Calculated properties

[Stillinger-Weber (force field)] Hg2Zn5S7 (space group I-4m2, tetragonal): average volume per atom = 21 Å^3/atom
[DFT-PBEsol] SrCa3V2O8 (space group Amm2, orthorhombic): average volume per atom = 12 Å^3/atom
[DFT-PBEsol] HfIr5Al4 (space group P4/mmm, tetragonal), under uniaxial strain of +0.75% in the [001] direction: average volume per atom = 14 Å^3/atom
[MACE-MPA-0 (machine-learned potential)] Mn4CoIr3 (space group I4/mmm): average volume per atom = 14 Å^3/atom
[BEEF-vdW] Cd4SnSe5 (space group I4/mmm, tetragonal), under uniaxial strain of -0.75% in the [110] direction: average volume per atom = 25 Å^3/atom
[PET-OMat-S (machine-learned potential)] LaNiCu2 (space group R3m, rhombohedral): average volume per atom = 18 Å^3/atom
[PET-MAD-S 1.6+D3(BJ) (machine-learned potential)] HfZrO2Se2 (space group Pmm2, orthorhombic), at 5 gigapascals: average volume per atom = 19 Å^3/atom
[rVV10] neon (Ne) (space group Im-3m, cubic), +3% isotropic strain within the (001) plane (remark: doubtful: two programs disagree under rVV10): average volume per atom = 17 Å^3/atom